First-principles data

formula; system; method; remark; result
aqueous-phase hydrolysis of the In-N linkage by H3O⁺ in the In(OH)2(H2O)-NHIn(OH)2(H2O) cluster representing InN; 3 further explicit waters, etchant at 1 mol/L, hydrolysis; ωB97M-V/C-PCM//B3LYP-D4; "this method missed its lab check; includes the metal's uptake of water; the metal may hold too few waters; forms with a further bridge, which can be much lower, were left out"; "Gibbs free energy of the reactant complex relative to the separated reactants at 25 °C -93.8 kJ mol⁻¹; Gibbs energy of the transition state relative to the separated reactants (In-N breaks and 2 H transfers, 25 °C) -9.3 kJ/mol; Gibbs free energy of the product complex relative to the separated reactants at 25 °C -73.4 kJ mol⁻¹"
acid-mediated hydrolysis of the silicon–chlorine bond by aqueous H3O⁺ on a halogen-etched silicon surface modeled as a Si(SiH3)3–Cl cluster; 3 further explicit waters, etchant at 1 mol/L, associative path; LC-ωPBE-D3(BJ)/SMD//B3LYP-D4; "this method missed its lab check; probably too high, as the hydronium must stay beside the bond"; "Gibbs free energy of the reactant complex relative to the separated reactants at 25 °C 30.8 kJ mol⁻¹; ΔGIM relative to the sum of the isolated reactants (adduct intermediate, T = 25 °C) 65.4 kJ mol⁻¹; ΔG_TS2 (Si-Cl breaking + H transfer, T = 25 °C, relative to the free reactants) 81.1 kJ mol⁻¹; Gibbs free energy of the product complex relative to the separated reactants at 25 °C 63.8 kJ mol⁻¹"